With r²SCAN, we obtain for the (010) facet of ScHfAu4 (C2/m, no. 12) (film thickness 3.5 Å) a density of states N(E) averaged over approximately EF ± 0.2 eV of 0.747 states/eV per atom.
With HSE, we obtain for the (001) facet of BaAg4Zn4 (I4/m, no. 87) (film thickness 9.1 Å) (remark: doubtful) a density of states N(E) averaged over approximately EF ± 0.2 eV of 0.352 states/eV per atom.
Calculations on the (100) facet of La3Ni (Pnma, no. 62) (film thickness 7.0 Å) with AM05 yield a density of states N(E) averaged over approximately EF ± 0.2 eV of 1.247 states/eV per atom.
With r²SCAN, we obtain for the (110) facet of Sc5CoAg4 (P4/mmm, no. 123) (film thickness 6.9 Å) a density of states N(E) averaged over approximately EF ± 0.2 eV of 0.871 states/eV per atom and a maximum local spin moment of 1.370 μB.
Calculations on a slab model of the (10-10) surface of dihafnium silicide (~12 Å thick, outermost Hf replaced by Zr) with r²SCAN yield a density of states N(E) averaged over approximately EF ± 0.2 eV of 0.663 states/eV per atom.
Calculations on the (100) facet of NbRhNi (Amm2, no. 38) (film thickness 5.8 Å) with HSE yield a density of states N(E) averaged over approximately EF ± 0.2 eV of 0.349 states/eV per atom.
With HISS, we obtain for the (10-11) facet of aluminum diboride (P6/mmm, no. 191) (film thickness 14.2 Å) a density of states N(E) averaged over approximately EF ± 0.2 eV of 0.068 states/eV per atom.
Calculations on the (001) facet of Mg2YPd (Cmcm, no. 63) (film thickness 16.5 Å) with mBEEF yield a density of states N(E) averaged over approximately EF ± 0.2 eV of 0.500 states/eV per atom.
Calculations on the (100) surface of La2Pd2Cu (Immm) (6.8 Å film) with GGA-PBEsol yield a density of states N(E) averaged over approximately EF ± 0.2 eV of 0.994 states/eV per atom.
With r²SCAN+SOC, we obtain for TaSn (P213) a density of states N(E) averaged over approximately EF ± 0.2 eV of 0.336 states/eV per atom.
Calculations on the (101) surface of Ca3Y (P4/nmm) (11.1 Å film) with GGA-PBEsol yield a density of states N(E) averaged over approximately EF ± 0.2 eV of 1.435 states/eV per atom.
With HSE, we obtain for the (100) facet of MgYAl4 (Immm, no. 71) (film thickness 11.2 Å) a density of states N(E) averaged over approximately EF ± 0.2 eV of 0.399 states/eV per atom.